| compound | space group | case | functional | remark | a_iso(²⁷Al) [MHz] | axial part b of the aluminum-27 hyperfine interaction (A∥ = A_iso + 2b) [MHz] |
|---|---|---|---|---|---|---|
| wurtzite AlN | P63mc | Ga at the Al position neighboring Ca at the Al position, charge 0, spin 1/2, about C1 symmetry, nucleus: Al with 4 N at 1.86 to 1.90 Å, 1.9 Å from the atom with the most spin | DD-PBE0 on HSE06 geometries | the isotropic part lacks core polarization | -27.3 | 0.84 |